First-principles data

compound; space group; system; method; closest ruthenium–selenium distance, charge state -3 [Å]; displacement of Ru from the lattice site in charge state -3 [Å]
cristobalite-like GeSe2; I-42d; substitutional ruthenium on the germanium site (Ru_Ge); HSE06; 2.33; 0.58